DFT results

When Zr8MnNi (space group C2/m) (under uniaxial strain of +1.5% in the [010] direction) is calculated with r2SCAN, the maximum first-shell Mn–neighbour separation r_max is 2.837 Å and the mean lateral strain ε_lat is -0.488 %.
We ran r2SCAN on MnFeCo2Ni4 (space group Pmm2) ((001) biaxial strain, ε = -4.5%) and found that its maximum first-shell Mn–neighbour separation r_max is 2.583 Å and its lattice strain perpendicular to the (001) planes is 6.037 %.
When Mn2Co3Si (space group Cmmm) is calculated with PBEsol, the maximum first-shell Mn–neighbour separation r_max is 2.798 Å.
We ran r2SCAN on MnRu3 (space group Pmmn) and found that its maximum first-shell Mn–neighbour separation r_max is 2.705 Å.